AgBaSb (P$\bar{6}$m2, #187) was studied in r²SCAN+rVV10, where its B$_0$ equals 46 GPa.
Within r²SCAN, BiSrTeO$_6$ (P$\bar{3}$1c, #163) is found to have a size of the Bi NMR quadrupolar coupling C$_Q$ of 182 MHz, a Bi NQR frequency ν$_{NQR}$ (highest line) of 30.3 MHz, a main component V$_{zz}$ of the EFG tensor at Te of 2.77 ×10²¹ V/m², an asymmetry parameter of the electric field gradient at Te of 0.00, a main component V$_{zz}$ of the EFG tensor at O of 10.3 ×10²¹ V/m² and an asymmetry parameter of the electric field gradient at O of 0.80.
Within r²SCAN, Sn$_2$Pt$_2$Sr (P2$_1$/m, #11) is found to have an elastic modulus c$_{46}$ of -10.0 GPa.
MnSrAs$_2$ (P4/nmm, #129) was studied in r²SCAN, where its V/N equals 23.2 Å³/atom.
Pt$_4$Cu$_3$O$_{12}$ (Im$\bar{3}$, #204) was studied in r²SCAN, where its Fermi-level DOS including spin-orbit effects equals 0.32 per eV per atom and its atomisation energy per atom including spin-orbit effects equals 4.09 eV atom⁻¹.
Nb$_6$YKF$_{18}$ (R3, #146) was studied in r²SCAN shifted to the HSE06 gap, where its computed absorption onset energy minus bandgap equals 0.00 eV, its direct optical absorption onset E$_{onset}$ at 10 μm⁻¹ equals 2.23 eV, its direct optical absorption coefficient α at λ = 589 nm equals 0.00 per μm and its theoretical maximum power conversion efficiency of a 0.5 μm thick solar cell from direct absorption equals 9.2 %.
InZnLa$_{14}$ (P4/mmm, #123) was studied in r²SCAN, where its heat of formation equals -0.10 eV atom⁻¹.
Within r²SCAN, BiSrBaSbO$_6$ (P$\bar{1}$, #2) is found to have a size of the Sr NMR quadrupolar coupling C$_Q$ of 45.3 MHz and a Sr NQR frequency ν$_{NQR}$ (highest line) of 7.51 MHz.